Computed values

Co2CuPd2 (space group I4mm) by DFT-PBEsol => longitudinal speed of sound in a polycrystal 5.403 km/s, transverse speed of sound in a polycrystal 2.723 km/s, elastic Debye temperature 393.1 K